formula  symmetry  case  theory  remark  result
rhombohedral CoNi3Si8  R-3m  -0.5% isotropic strain within the (0001) plane  PET-MAD-S 1.6 (machine-learned potential)  -  E_strain 0.701 meV/atom; ⟨σ∥⟩ (tension positive) -1.748 GPa
monoclinic VCl2  C2/m  biaxially strained by -3% in the (001) plane, cell otherwise fixed  PET-OMat-S+D3(BJ) (machine-learned potential)  doubtful: it relaxed to a cell whose proportions differ from the given one's by over 8%  E_strain 11.81 meV/atom; ⟨σ∥⟩ (tension positive) -3.393 GPa
orthorhombic TaNbMo2Al12  Pmmm  uniaxial strain ∥ [100]: -2.4%  MACE-MPA-0 (machine-learned potential)  -  E_strain 3.392 meV/atom; tension-positive uniaxial stress -2.952 GPa
rhombohedral SiGe  R-3m  +1% isotropic strain within the (0001) plane  PBEsol  -  E_strain 2.531 meV/atom; ⟨σ∥⟩ (tension positive) 1.869 GPa